At the r²SCAN level, orthorhombic NdNiGe2 (Cmcm) shows a volume of 18.5 Å³ per atom.
At the r²SCAN level, orthorhombic VRh6Ga5 (Cmmm) shows a volume of 13.6 Å³ per atom.